Computed values

* CdSnZn2Te4 (space group I-4), Sb_Cd defect, sublattice concentration 1/4: HSE (remark: doubtful) substitution energy 2.5 eV